r2SCAN meta-GGA gives Li2BiNbO6 (space group P4/m) (16 GPa) a unit-cell parameter a of 5.296 angstrom, a cell length c of 3.912 angstrom, a volumetric mass density of 6.230 g cm⁻³, a mean distance to the closest neighbouring atom of 2.017 angstrom, a shortest Li–neighbor distance in the first coordination shell of 2.308 angstrom and a largest Li–ligand distance in the first coordination shell of 2.308 angstrom.